Calculated properties

formula & system & theory & remark & result \\
\hline
shorted Hf0.5Zr0.5O2 FeCAP (Pca21 phase, (001) orientation) with TiC(110) on both sides & 8 cation planes thick, ordered alloy, rock-salt TiC strained to fit the film, single domain, polarization counted from cubic fluorite & r2SCAN+rVV10 & not checked against measurements; an electrode reconstructed; an interface reacted & out-of-plane zero-field polarization of the structure in the film's middle (counted from cubic fluorite) 48.2 μC/cm²; electric displacement field in the film's middle 46.8 μC/cm²; out-of-plane strain in the film's middle (relative to the bulk at the same in-plane lattice) 0.2 % \\
ferroelectric t-PbTiO3(001) (space group P4mm) between O-terminated IrO2(110) electrodes in short circuit & 11 cation planes thick, ending in PbO, rutile IrO2 strained to fit the film, single domain & r2SCAN+rVV10 & not checked against measurements; an electrode reconstructed; an interface reacted & out-of-plane zero-field polarization of the structure in the film's middle 85.5 μC/cm²; electric displacement field in the film's middle 84.4 μC/cm²; out-of-plane strain in the film's middle (relative to the bulk at the same in-plane lattice) -0.8 % \\
short-circuited metal-insulator-metal stack of Ru(0001), tetragonal P42/nmc ZrO2(100) and Ru(0001) & 8 cation planes thick, clamped to the polar phase's lattice, pseudocubic indices, fourfold axis in the plane along the polar phase's long axis, hcp Ru strained to fit the film, abrupt single-domain model & r2SCAN+rVV10 & not checked against measurements; the electrode is strained by up to 5.5%; the film's middle turned polar & out-of-plane zero-field polarization of the structure in the film's middle (counted from cubic fluorite) 3.6 μC/cm²; electric displacement field in the film's middle 4.3 μC/cm²; out-of-plane strain in the film's middle (relative to the bulk at the same in-plane lattice) -0.1 % \\
short-circuited Ru/wz-AlN/Ru heterostructure with all layers (0001)-oriented & 8 cation planes thick, hcp Ru strained to fit the film, abrupt single-domain model, with 1/3 N added for each outermost cation at its top interface, polarized toward the top interface & r2SCAN+rVV10 & not checked against measurements & out-of-plane zero-field polarization of the structure in the film's middle (counted from the layered hexagonal structure) 134.7 μC/cm²; electric displacement field in the film's middle 134.4 μC/cm²; out-of-plane strain in the film's middle (relative to the bulk at the same in-plane lattice) -0.1 %; mean out-of-plane polar cation-anion offset in the bulk 0.59 Å \\
tetragonal (P4mm) PbTiO3(001) sandwiched between short-circuited Au(001) electrodes & 16 cation planes thick, ending in TiO2 below and PbO above, fcc Au strained to fit the film, abrupt single-domain model, polarized toward the top interface & r2SCAN+rVV10 & not checked against measurements; the electrode is strained by up to 5.7% & out-of-plane zero-field polarization of the structure in the film's middle 77.0 μC/cm²; electric displacement field in the film's middle 75.4 μC/cm²; out-of-plane strain in the film's middle (relative to the bulk at the same in-plane lattice) -1.9 % \\